Calculated properties

crystal  space group  system  method  result
Ag3 As1 O4  R3c  on the lattice of Ag3PO4  DFT-r2SCAN  mean NN distance 1.895 Å; mean bond length between the As site and its 4 nearest neighbours 1.695 Å
ordered SrSe0.25Te0.75  Cmmm  -  DFT-r2SCAN  theoretical density 4.678 g/cc; mean NN distance 3.269 Å; a 9.348 Å; lattice parameter b 13.21 Å; c lattice constant 4.669 Å; mean bond length between the Sr site and its 6 nearest neighbours 3.304 Å